{"compound": "amorphous phase of In-Ga-Zn-O with 3:2:1 cation stoichiometry", "system": "O atom (neighbours Zn at 1.93 Å (which has 4 O), Zn at 1.96 Å (5 O), Zn at 1.97 Å (4 O), In at 2.08 Å (5 O)), quenched, defect-free, sample ID 3, 1 eV broadening applied, energy calibrant: measured ZnO peak", "method": "r²SCAN with half a core hole", "remark": "such values missed their lab check; a learned potential made the glass", "photon energy at which the O K-edge absorption cross section first reaches 0.25 Mb [eV]": 532.27, "O K-edge XAS centroid (528–548 eV) [eV]": 538.97, "X-ray absorption peak energy Ep (O K edge, 1st of 3 peaks) [eV]": 536.1, "photon energy of O K-edge absorption peak 2 of 3 [eV]": 539.4, "position of the 3rd of 3 oxygen K-edge X-ray absorption peaks [eV]": 546.5}
{"compound": "V_O in amorphous Ga-Zn-O (Ga:Zn = 1:5 at. ratio)", "system": "Fermi level at the conduction band edge, relative to ½O₂", "method": "DFT-HSE06", "remark": "a learned potential made the glass; not checked against measurements", "std. dev. over samples of E_f at the most stable site, charge +2 [eV]": 0.33}
{"compound": "amorphous phase of In-Ga-Zn-O with 10:1:1 cation stoichiometry", "system": "In atom (bonded to 5 O; 3.85 Å from the defect) at interstitial H (charge -1; as a hydroxyl; nearest metals In at 2.4 Å, In at 2.7 Å, In at 2.8 Å, Ga at 2.9 Å and In at 3.4 Å)", "method": "HSE06 on r²SCAN geometries", "remark": "such values missed their lab check, which had only other elements; a learned potential made the glass; the structure isn't a minimum in HSE06; it may ionize in a larger cell; metals trap two of the electrons, and in HSE06 such forms are almost never as stable as charge +1; includes a lasting rearrangement of the glass", "¹¹⁵In NMR quadrupolar coupling parameter C_Q [MHz]": -201}
{"compound": "Si₄₀C₄₄H₆₀ model of a-SiC:H at 42 at% H", "system": "reaction Si-C + CH3OH → Si-OCH3 + H-C of one molecule with one Si-C bond, for one 1.88 Å bond chosen for a low-energy transition state, attacked Si bonded to 4 C, leaving C bonded to 4 Si at 85°, 119° and 137° to that bond", "method": "rev-vdW-DF2 on r²SCAN+rVV10 geometries", "remark": "barely checked against measurements; the glass is a bond-switching model; other bonds change too; probably about 0.2 eV too low, to judge by coupled cluster on molecules; the attacked bond doesn't fully break", "saddle-point energy (isolated molecule + pristine glass taken as zero) [eV]": 1.07, "energy barrier relative to the most stable pre-reaction complex at the bond [eV]": 1.22}
{"compound": "free-standing ZrO₂ slab (parent phase: polar orthorhombic Pca21, orientation: (100), cation layers: 6)", "system": "polar axis c, 1×2 cell, bare, 2 Ga for Zr and 1 O vacancy per 51 Å² cell, dopants in the middle layers", "method": "PBEsol on r²SCAN+rVV10 geometries", "remark": "not checked against measurements; the doped film is only metastable", "Ga solution energy with β-Ga₂O₃ as the Ga source and monoclinic ZrO₂ as the sink [eV per Ga]": 0.927, "size of the change in the vacuum-level discontinuity caused by doping [eV]": 0.62}
{"compound": "initially bare amorphous Al2O3, after replacing 5.4 O per nm² by 2 Br each", "system": "1.11 nm² cell", "method": "r²SCAN+rVV10", "remark": "a rebuilt layer, which a real surface needn't reach; from a provisional projection; one patch of a glass that a learned potential made; the slab may be too thin", "avg. ICOHP (Al–O back bonds, intact), before modification, surface Al binding 1 added Br [eV]": -5.68, "average Al-O back-bond ICOHP after surface modification (unbroken bonds, surface Al with 1 added Br) [eV]": -4.76}
{"compound": "m-zirconia", "system": "La dopant on a Zr site neighboring a N dopant on an O site, charge +1, spin 1/2, on the O site with 3 Zr at a mean 2.09 Å, about C1 symmetry, nucleus: Zr with 7 O at 2.06 to 2.33 Å, 3.22 Å from the atom with the most spin", "method": "PBEsol on HSE06 geometries", "remark": "the isotropic part lacks core polarization", "axial hyperfine parameter b of ⁹¹Zr (defined by A∥ = a + 2b) [MHz]": -2.26}
{"compound": "BAs", "space_group": "F-43m", "system": "in compression along [100], other stresses relaxed", "method": "DFT-r2SCAN", "interatomic distance of the most elongated B-As neighbor pair at 22% strain in compression [Å]": 2.053, "interatomic distance of the most elongated B-As neighbor pair at 24% strain in compression [Å]": 2.058, "interatomic distance of the most elongated B-As neighbor pair at 26% strain in compression [Å]": 2.065, "interatomic distance of the most elongated B-As neighbor pair at 28% strain in compression [Å]": 2.073, "interatomic distance of the most elongated B-As neighbor pair at 30% strain in compression [Å]": 2.083}
{"compound": "La_Al near the a-Al₂O₃/a-InGa₃Zn₂O₈ interface", "system": "0.4 Å deep in the a-InGa₃Zn₂O₈ layer measured from interface 1, bonded to 5 O", "method": "HISS", "remark": "one site in one model; includes a wider rearrangement of the stack; involves a charge at which the stack's own anions bond to each other; not converged with the cell's size", "effective correlation energy U (negative for negative-U behavior), charge state +1 [eV]": -2.17}
{"compound": "a 3-atom Zn cluster on Mo(110)", "system": "lowest form found, unreacted with the surface", "method": "r²SCAN+rVV10", "remark": "this method missed its lab check", "energy released per atom when isolated adatoms aggregate into the cluster (positive if exothermic) [eV]": 0.17, "reaction energy for cluster(N) → cluster(N−1) + isolated adatom, all adsorbed [eV]": 0.29, "energy per atom relative to the bulk metal [eV]": -0.39, "E_bind per atom, free-atom reference (positive = stable) [eV]": 2.08}
{"compound": "HfS2 (P-3m1) with Br on 2.08% of the S sites (6.2×10²⁰ cm⁻³)", "system": "bulk layered crystal, periodic array of neutral dopants, at the undoped r2SCAN+rVV10 lattice, no spin-orbit coupling", "method": "LAK on r²SCAN+rVV10 geometries", "remark": "the same calculation in HSE06 missed its lab check", "calculated Eg(doped) − Eg(undoped), taken between host-like band edges [eV]": 0.027}
{"compound": "subsurface Si_i in CuAl₂(001) (θ phase, Al termination)", "system": "energetically most favourable site 2.15–5 Å into the slab, at 1.4 Si atoms per square nanometre", "method": "rev-vdW-DF2", "remark": "metastable, as a structure with a displaced host atom lies lower", "maximum relaxation distance of any host atom [Å]": 0.79, "lattice distortion energy of the host [eV]": 1.87}
{"compound": "the aqueous conversion of [Sn(C2H8N2)(OH)]⁺ (distorted trigonal pyramidal, singlet, ligand bound by 2 amine N) to [Sn(C2H8N2)(OH)(H2O)]⁺ (seesaw, singlet, ligand bound by 2 amine N)", "system": "balanced by liquid water; ligand, in any protonation state: ethylenediamine", "method": "PBE0-D3(BJ)/SMD//B3LYP-D4 with no outer waters", "remark": "not checked against measurements", "change in standard Gibbs free energy at 25 °C [kJ/mol]": 7.3}
{"compound": "non-crystalline LaAlO₃", "system": "reaction Al-O + HF → Al-F + H-O of one molecule with one Al-O bond, single typical site, bond length 1.79 Å, target Al coordination: 4 O, leaving O coordination: 2 Al and 1 La, angles to the bond at O: 93°, 126°", "method": "r²SCAN on r²SCAN+rVV10 geometries", "remark": "the same calculation in r2SCAN+rVV10 missed its lab check on reaction energies; a learned potential made the glass; other bonds change too; the search is unsure in glasses with a metal; the molecule falls apart with no barrier; the attacked bond doesn't fully break; includes a lasting rearrangement of the glass", "ΔE_rxn (vs. free molecule + empty glass, negative = favourable) [eV]": -0.61}
{"compound": "adsorbate-free Ta (110) facet", "system": "surface Ta atom (bonded to 10 Ta, and to F of the adsorbate; 0.1 Å above the adsorbate-free surface's top heavy atom; one of 5 alike) beside reacted NF3 (split into N (on Ta) and 3 × F (on Ta)), θ = 0.81 nm⁻²", "method": "RPBE ΔSCF on r²SCAN+rVV10 geometries", "remark": "its lab check passed, but had no case like this; other products may be lower", "EB(Ta 4f7/2) (EF = 0, calibrated to one experimental line) [eV]": 22.22, "Ta 4f7/2 core-level shift with respect to the substrate line [eV]": 0.65}
{"compound": "Rh2Si", "space_group": "Pnma", "system": "Co2Si-type structure, axes b < a < c, in shear on (010) along [100], other stresses relaxed", "method": "DFT-r2SCAN", "G (small strain) [GPa]": 137}
{"compound": "reaction TiCpCl3* → TiCl3* + (Cp)* on Al-terminated Al3Ti(110) precovered with 2.9 CH3CH(CH2)CH3 per nm²", "system": "periodic surface cell of 1.4 square nanometres", "method": "harmonic transition-state theory on r²SCAN+rVV10//rev-vdW-DF2", "remark": "the same calculation in rev-vdW-DF2 missed its lab check on clean surfaces' barriers; the barrier may be too high, as the path starts above the reactants' lowest state; the layer rearranges into a higher form than its reference, and a lower one may exist; the search may have missed a lower arrangement of the layer; may be too fast, as any rise to the separated fragments isn't counted", "log10 of the unblocked reaction probability per gas-surface encounter at 300 °C (no blocking by the layer)": -12.0}
{"compound": "Sb_Ta substitutional defect in amorphous Ru₅₀Ta₅₀", "system": "site average", "method": "DFT-r2SCAN", "remark": "this method missed its lab check; a learned potential made the glass; only 1 site gave a value; sites were chosen for an easy hop of the host's atom", "vacancy-assisted diffusion activation energy measured from the Ta self-diffusion value (difference of migration barriers, less the binding to the vacancy) [eV]": -1.28}
{"compound": "In-Ga-O in the amorphous phase (In:Ga at. ratio 1:2)", "system": "interstitial H (charge +1)", "method": "DFT-r2SCAN", "remark": "not checked against measurements; a learned potential made the glass; with the core hole its sign may differ; some sites aren't minima in HSE06; some sites include a lasting rearrangement of the glass", "1σ spread of the initial-state O 1s core-level shift over 32 defect sites, each averaged over O within 4 Å of the defect excluding hydroxyl O, referenced to the same atoms without the defect [eV]": 0.06}
{"compound": "HZO", "space_group": "Pc", "system": "Sc dopant on a Hf site neighboring a missing O atom, polar orthorhombic phase, alternating Hf/Zr (001) layers, charge state -1, O site coordinated by 2 Hf (2.13–2.25 Å) and 2 Zr (2.13–2.26 Å)", "method": "DFT-r2SCAN", "remark": "such values missed their lab check, which had only other elements; the frozen core may make Hf's shifts 10 to 20% too large", "initial-state shift in Hf 4f core-electron binding energy (ΔCEBE) from its perfect-crystal value, for a single atom 2.7 Å from the defect center [eV]": -0.53}
{"compound": "β-Si3N4(0001) with 6.0 NH2 and 6.0 NH per nm²", "system": "reaction N-H* + SiH3(NsBu2) → N-SiH3* + HNsBu2 (first ligand exchange; NsBu2 = di-sec-butylamido), 1.50 nm² cell", "method": "transition-state theory on HSE06-D3(BJ)//r²SCAN+rVV10 with a ωB97M-V cluster correction", "remark": "r2SCAN+rVV10 missed its lab check on barriers", "log10 k for the surface reaction of the adsorbed reactant (k in s⁻¹, 100 °C)": -7.0, "log10 k for the surface reaction of the adsorbed reactant (k in s⁻¹, 200 °C)": -2.9, "log10 k for the surface reaction of the adsorbed reactant (k in s⁻¹, 300 °C)": -0.2, "log10 k for the surface reaction of the adsorbed reactant (k in s⁻¹, 400 °C)": 1.6}
{"compound": "non-crystalline HfF₄", "system": "reaction Hf* + 4 F* + 4 Si(CH3)3(OCH3)(g) → Hf vacancy + Hf(OCH3)4(g) + 4 SiF(CH3)3(g) at a top Hf atom (originally bonded to 6 F), in-plane supercell area: 1.39 nm2", "method": "r²SCAN+rVV10", "remark": "this method missed its lab check on which materials etch; one site of one small amorphous model", "overall reaction energy per atom removed [eV]": 2.69}
{"compound": "(111) facet of In₂O₃ in the bixbyite structure, hydroxylated to 3.4 bridging OH per nm²", "system": "surface In atom (bonded to 5 O, and to O of the adsorbate; 1.3 Å below the adsorbate-free surface's top heavy atom; one of 3 alike) beside the adsorbed product of the step OH* + H2O2 → OOH* + H2O, θ = 0.56 nm⁻²", "method": "r²SCAN+rVV10", "remark": "the product may have lower forms", "smallest bond length d(In–O) [Å]": 2.09, "longest In–O bond length [Å]": 2.30, "d(In–O_ads) [Å]": 2.29}
{"compound": "amorphous Ga2O3", "system": "O atom (neighbours Ga at 1.84 Å (which has 4 O), Ga at 1.87 Å (4 O), Ga at 1.94 Å (4 O)), defect-free, quenched sample 7, 1 eV broadening, energy scale calibrated to ZnO's measured peak", "method": "r²SCAN with half a core hole", "remark": "such values missed their lab check; a learned potential made the glass", "photon energy at which the O K-edge absorption cross section first reaches 0.25 Mb [eV]": 533.36, "O K-edge XAS centroid (528–548 eV) [eV]": 539.36, "O K-edge absorption peak energy (single peak) [eV]": 535.5}
{"compound": "Si₂H₆(ads) → 2 SiH₃(ads) on Rh(211) with 5.6 preadsorbed Cl atoms per nm²", "system": "periodic surface cell of 1.07 square nanometres", "method": "rev-vdW-DF2", "remark": "this method missed its lab check on clean surfaces' barriers; the path may rise further; any barrier to entering the layer is left out; only an estimate, as no saddle converged; the top lies below the separated reactants or products", "TS energy vs. gas-phase reactant [eV]": -0.36}
{"compound": "porous organosilicate glass (SiCOH) with two methyl groups to three Si (modelled as Si27C18O45H54)", "system": "reaction Si-CH3 + HBr → Si-Br + CH4 of one molecule with one Si-CH3 bond, mean over 3 typical bonds", "method": "PBE0-D3(BJ) on r²SCAN+rVV10 geometries", "remark": "the same calculation in r2SCAN+rVV10 missed its lab check on reaction energies; the glass is a bond-switching model", "ΔE_rxn (vs. free molecule + empty glass, by-product removed to the gas phase, negative = favourable) [eV]": -0.97}
{"compound": "As substituting for Si at the coincidence interface of Pnma NiSi(010) with two sheets of graphene", "system": "one solute atom per 1.13 nm², matched at 4:21 surface cells, rotated by 12.6°, graphene strained by 2.4% and 1%", "method": "r²SCAN+rVV10", "remark": "not checked against measurements; an idealized interface, with no sites tried inside the graphene", "impurity segregation energy at the most favourable site with respect to a substitutional lattice site in bulk NiSi (negative = exothermic) [eV]": -1.32}
{"compound": "amorphous Y2Si2O7", "system": "one Ne atom, at one cell's bottleneck, in a ring of 3 Y, 1 Si and 4 O atoms, centred 1.74 Å from the nearest atom of the undisturbed glass, closest contact Ne to O 2.27 Å, at the transition state", "method": "r²SCAN+rVV10", "remark": "a learned potential made the glass; bonds of the glass change", "ω_harm of the guest (highest mode, fixed host) [cm-1]": 390, "2nd highest harmonic normal-mode frequency of the gas species with the glass network fixed [cm-1]": 230}
{"compound": "HCOOH* decomposition to CHOH* and O* on the (111) face of iridium carrying 1.9 acetylacetonate groups per square nanometer", "system": "1.61 nm² cell, acac: acetylacetonate", "method": "r²SCAN+rVV10//rev-vdW-DF2", "remark": "the same calculation in rev-vdW-DF2 missed its lab check on clean surfaces' barriers; the clean surface's cell may differ in width", "change in transition-state energy from the clean surface, with both energies relative to the gas [eV]": 0.03}
{"compound": "Al1 Sc1", "space_group": "Pm3̄m", "system": "He trapped at a vacancy of Sc", "method": "r²SCAN+rVV10 on rescaled r²SCAN geometries", "remark": "not checked against measurements", "log10 of the vacancy-to-host-atom ratio at which half of the helium is trapped at 100 °C": -24.0, "log10 of the vacancy-to-host-atom ratio at which half of the helium is trapped at 400 °C": -13.3, "log10 of the vacancy-to-host-atom ratio at which half of the helium is trapped at 800 °C": -8.4}
{"compound": "SiH₂Cl on the Si-terminated RhSi(011) surface (MnP type, axes b < a < c) with a precoverage of 20.2 Rh per nm²", "system": "periodic surface cell of 1.58 square nanometres", "method": "r²SCAN+rVV10//rev-vdW-DF2", "remark": "the same calculation in rev-vdW-DF2 missed its lab check on clean surfaces; a bond is so stretched that an adsorbate may be little more than its pieces; an adsorbed state may be short-lived", "formation energy relative to SiH₄(g), HCl(g) and H₂(g) [eV]": -3.97}
{"compound": "wurtzite GaN", "space_group": "P63mc", "system": "Li on Ga's site next to Si on Ga's site, charge 0, Cs symmetry, local vibrational mode: the 4th highest of 11, mainly a stretch of N-Si", "method": "DFT-r2SCAN", "remark": "may lie within the host's longitudinal optical band", "harmonic frequency [cm-1]": 756, "harmonic LVM frequency ω with ³⁰Si instead of ²⁸Si as the defect Si atom [cm-1]": 752}